Formula & Space group & Method & Result \\
\hline
ZnCoIrO6 & P-31c & r2SCAN+U & rms displacement of O along c at 298 K 0.079 angstrom; root-mean-square displacement of oxygen perpendicular to the c axis at 298 K 0.073 angstrom \\
ZnFeGaO4 & #74 & r2SCAN+U & u_rms(Ga) along a at 298 K 0.059 angstrom; rms displacement of Ga along the b axis at 298 K 0.068 angstrom; rms displacement of Ga along c at 298 K 0.063 angstrom; u_rms(O) along a at 298 K 0.068 angstrom; rms displacement of O along the b axis at 298 K 0.069 angstrom; rms displacement of O along c at 298 K 0.069 angstrom \\
BaZn2P2 & I4/mmm & r²SCAN & rms displacement of Ba along c at 298 K 0.141 angstrom; root-mean-square displacement of barium perpendicular to the c axis at 298 K 0.115 angstrom; rms displacement of Zn along c at 298 K 0.116 angstrom; root-mean-square displacement of zinc perpendicular to the c axis at 298 K 0.098 angstrom; rms displacement of P along c at 298 K 0.097 angstrom; root-mean-square displacement of phosphorus perpendicular to the c axis at 298 K 0.092 angstrom \\
wurtz-stannite Ag2CdSnS4 & - & r2SCAN+rVV10 & u_rms(Ag) along a at 298 K 0.219 angstrom; rms displacement of Ag along the b axis at 298 K 0.194 angstrom; rms displacement of Ag along c at 298 K 0.186 angstrom; u_rms(Cd) along a at 298 K 0.146 angstrom; rms displacement of Cd along the b axis at 298 K 0.162 angstrom; rms displacement of Cd along c at 298 K 0.157 angstrom \\
Li2MnF5 & #15 & r2SCAN+U & u_rms(Li) along a at 298 K 0.123 angstrom; rms displacement of Li along the b axis at 298 K 0.121 angstrom; rms displacement of Li along c at 298 K 0.167 angstrom; u_rms(Mn) along a at 298 K 0.095 angstrom; rms displacement of Mn along the b axis at 298 K 0.081 angstrom; rms displacement of Mn along c at 298 K 0.083 angstrom \\
α-Ni2SiO4 & - & r2SCAN+U & u_rms(Ni) along a at 298 K 0.066 angstrom; rms displacement of Ni along the b axis at 298 K 0.065 angstrom; rms displacement of Ni along c at 298 K 0.064 angstrom; u_rms(Si) along a at 298 K 0.062 angstrom; rms displacement of Si along the b axis at 298 K 0.061 angstrom; rms displacement of Si along c at 298 K 0.053 angstrom \\
K2Hf2O5 & #52 & r²SCAN & u_rms(K) along a at 298 K 0.134 angstrom; rms displacement of K along the b axis at 298 K 0.130 angstrom; rms displacement of K along c at 298 K 0.162 angstrom; u_rms(Hf) along a at 298 K 0.066 angstrom; rms displacement of Hf along the b axis at 298 K 0.067 angstrom; rms displacement of Hf along c at 298 K 0.068 angstrom \\
La2TiVO6 & #14 & r2SCAN+U & u_rms(V) along a at 298 K 0.058 angstrom; rms displacement of V along the b axis at 298 K 0.059 angstrom; rms displacement of V along c at 298 K 0.058 angstrom; u_rms(O) along a at 298 K 0.081 angstrom; rms displacement of O along the b axis at 298 K 0.085 angstrom; rms displacement of O along c at 298 K 0.082 angstrom \\
Na3BeAlSi2O8 & #18 & r²SCAN & u_rms(O) along a at 298 K 0.090 angstrom; rms displacement of O along the b axis at 298 K 0.092 angstrom; rms displacement of O along c at 298 K 0.091 angstrom \\
La3Pd4Zn4 & #71 & r²SCAN & u_rms(Zn) along a at 298 K 0.125 angstrom; rms displacement of Zn along the b axis at 298 K 0.118 angstrom; rms displacement of Zn along c at 298 K 0.125 angstrom \\
SrMg2O3 & #71 & r²SCAN & u_rms(Sr) along a at 298 K 0.081 angstrom; rms displacement of Sr along the b axis at 298 K 0.084 angstrom; rms displacement of Sr along c at 298 K 0.079 angstrom; u_rms(Mg) along a at 298 K 0.070 angstrom; rms displacement of Mg along the b axis at 298 K 0.065 angstrom; rms displacement of Mg along c at 298 K 0.066 angstrom \\
Ba7Pd(BO3)6 & #148 & r²SCAN & rms displacement of O along c at 298 K 0.100 angstrom; root-mean-square displacement of oxygen perpendicular to the c axis at 298 K 0.107 angstrom \\
BaLa2PdO5 & P4/mbm & r²SCAN & rms displacement of O along c at 298 K 0.094 angstrom; root-mean-square displacement of oxygen perpendicular to the c axis at 298 K 0.102 angstrom \\
MgNiP2O7 & C2 & r2SCAN+U & u_rms(P) along a at 298 K 0.065 angstrom; rms displacement of P along the b axis at 298 K 0.077 angstrom; rms displacement of P along c at 298 K 0.064 angstrom; u_rms(O) along a at 298 K 0.104 angstrom; rms displacement of O along the b axis at 298 K 0.118 angstrom; rms displacement of O along c at 298 K 0.096 angstrom \\
Cu4MnSi2S7 & #5 & r²SCAN & u_rms(Cu) along a at 298 K 0.125 angstrom; rms displacement of Cu along the b axis at 298 K 0.121 angstrom; rms displacement of Cu along c at 298 K 0.121 angstrom; u_rms(Mn) along a at 298 K 0.124 angstrom; rms displacement of Mn along the b axis at 298 K 0.107 angstrom; rms displacement of Mn along c at 298 K 0.106 angstrom \\
Ba2Mn(PO4)2 & P21/c & r2SCAN+U & u_rms(P) along a at 298 K 0.092 angstrom; rms displacement of P along the b axis at 298 K 0.094 angstrom; rms displacement of P along c at 298 K 0.085 angstrom; u_rms(O) along a at 298 K 0.131 angstrom; rms displacement of O along the b axis at 298 K 0.131 angstrom; rms displacement of O along c at 298 K 0.126 angstrom \\